| compound | system | theory | kinetic energy of the H along the normal (at 1.88 fs) [eV] | kinetic energy of the H along the normal (at 4.04 fs) [eV] | kinetic energy of the H along the normal (at 6.77 fs) [eV] | kinetic energy of the H along the normal (at 10.32 fs) [eV] | kinetic energy of the H along the normal (at 16.21 fs) [eV] |
|---|---|---|---|---|---|---|---|
| Si(111), with one H on each top Si atom, then modified (added HCl: 3.5 per nm²) | recoil ejection of H from the surface, kick along the outward normal to the H atom, which has 1 H-Si bond to the surface and lies 0.20 Å below the highest atom, 1.15 nm² cell at 0 K, one trajectory after a recoil of 4.468 eV | r2SCAN molecular dynamics | 3.81 | 2.43 | 1.19 | 0.61 | 0.30 |